Calculated properties

When an O atom (bonded to 1 In and 2 Ga; 3.58 Å from the defect) at interstitial H (charge +1; as a hydroxyl; nearest metals In at 2.6 Å, Zn at 2.6 Å, Ga at 2.7 Å, In at 2.8 Å and Zn at 2.8 Å) in underdense amorphous InGaZnO4 of density 5.24 g/cm³ is calculated with r2SCAN meta-GGA (remark: such values missed their lab check; a learned potential made the glass), the NQCC C_Q for ¹⁷O is 4.43 MHz and the η_Q is 0.17.